Computed values

AuSTeY (R-3m) was studied in r2SCAN (remark: doubtful: it includes the strain energy of another functional's geometry), where its ΔH_f equals -1.3 eV/atom. ScTi3Bi2P2 (scandium titanium bismuth phosphide) (P3m1) (P3m1 site ordering, fraction of unlike pairs = 26%) was studied in r2SCAN+SOC (remark: doubtful: a label or description may not fit the structure that was computed), where its ΔH_f equals -0.9 eV/atom.